Within DFT-r2SCAN, tetragonal neptunium(VI) oxide [I4/mcm] is found to have a volume of 17.9 Å³/atom.
hexagonal CaAlGe [P6₃/mmc] was studied in DFT-r2SCAN, where its volume equals 22.5 Å³/atom.